With RPBE, we obtain for diffusion of the pair of substitutional Sn and a vacancy on Al sites in bulk θ-CuAl2 (remark: not checked against measurements) a migration energy barrier of 0.74 eV.

Calculations on a Ga atom (bonded to 4 O; 3.30 Å from the defect) at an O vacancy (charge +2; the missing O was bonded to 3 Ga; nearest metals Ga at 2.7 Å, Ga at 2.7 Å, Ga at 3.3 Å, Zn at 3.3 Å and Ga at 3.3 Å) in amorphous Ga-Zn mixed oxide with a molar Ga-to-Zn ratio of 2:1 with r2SCAN (remark: not checked against measurements; a learned potential made the glass; without the cell's charged background, about 0.2 eV higher per unit of positive charge; with the core hole its sign may differ) yield a Ga 1s binding energy shift in the initial-state approximation, relative to the Ga mean in the pristine film of -0.07 eV and an initial-state ΔBE(Ga 1s) vs. the same atom without the defect of -0.01 eV.

With r2SCAN, we obtain for nitrogen in an interstitial position in InAl$_3$As$_4$ (P-43m) (an ordered alloy) (remark: this charge state isn't settled) a Bader charge of the N atom in charge state +1 of -1.72 e.

Calculations on a Ge dangling bond (backed by two Si and one Ge) with added OH near the interface of SiO2 on relaxed Si0.75Ge0.25(001) (0.9 Å into the Si0.75Ge0.25 from interface 1) with HSE06 (remark: one site in one model; one charge is only metastable; a lower structure may be missing; the passivant also bonds to other atoms; its rebonding leaves an atom further out short of a bond; this method missed its lab check) yield an E(+2/+1) − E$_V$, with E$_V$ of Si$_{0.75}$Ge$_{0.25}$ of -0.16 eV, an E(+2/0) − E$_V$, with E$_V$ of Si$_{0.75}$Ge$_{0.25}$ of -0.30 eV and an E(+1/0) − E$_V$, with E$_V$ of Si$_{0.75}$Ge$_{0.25}$ of -0.44 eV.